Simulation summary

triclinic C14H10Cl4FeO2S7 (No. 2), at p = 4 GPa
functional: HSE06+D3(BJ)
largest on-site spin moment: 3.978 Bohr magnetons